* ZrAgAl [P63/mmc]: EAM (force field) (remark: doubtful: it relaxed to a cell whose proportions differ from the given one's by over 8%) bulk modulus 102 GPa
* SrGeSe3 [C2/m]: PBEsol bulk modulus 32 GPa
* Ti2TaMo2 [R-3m]: EAM (force field) bulk modulus 165 GPa
* intermetallic MgInBi [Pnma]: PET-OMat-S (machine-learned potential) bulk modulus 32 GPa
* intermetallic Hf2Co2Zn [Immm]: PET-OMat-S (machine-learned potential) bulk modulus 147 GPa
* barium vanadium fluoride BaV2F6 [P-31m]: SevenNet-l3i5 (machine-learned potential) (remark: not the ground state) bulk modulus 62 GPa
* magnesium scandium selenide Mg4ScSe5 [I4/mmm]: PBEsol bulk modulus 67 GPa
* intermetallic Zr6Ru5Pd [Immm]: PBEsol bulk modulus 190 GPa